First-principles data

triclinic AcCuO6Os [P1, #1]
functional: HSE06 hybrid DFT
calculated direct band gap: 1.28 eV

Na4SeO5 [I4]
functional: r2SCAN meta-GGA
average volume per atom: 12.2 Å^3/atom

TiCuP2 [P4/nmm]
functional: r2SCAN meta-GGA
bulk elastic modulus: 138 GPa

α-Bi5IO7
functional: r2SCAN+rVV10
distance to the convex hull: 0.0 meV atom⁻¹
atomisation energy per atom: 3.94 eV/atom
D_calc: 8.57 g/cm³
DFT+SOC formation energy: -1.156 eV/atom

monoclinic CaN6Pa2Sr3 [C2/m, #12]
functional: HSE06 hybrid DFT
calculated direct band gap: 1.99 eV
calculated fundamental gap including spin–orbit effects: 1.75 eV
calculated min. direct gap (incl. SOC): 1.75 eV

CmNi2Pt3 [P6/mmm]
functional: r2SCAN meta-GGA
ε′(633 nm): -8.4
imaginary part of the dielectric constant at a wavelength of 633 nm: 20

triclinic AlGaMgSe3Te [P1, #1]
functional: r2SCAN+rVV10
rigidity modulus: 20.1 GPa
Young's modulus: 51.4 GPa
Poisson's ratio: 0.28
D_calc: 4.30 g/cm³
bulk modulus of elasticity: 37.8 GPa
Ranganathan–Ostoja-Starzewski anisotropy index: 1.4

tetragonal RuWZn [P4/nmm, #129]
functional: r2SCAN meta-GGA
absorptive part ε2 of the interband dielectric function averaged from 800 to 2500 nm: 27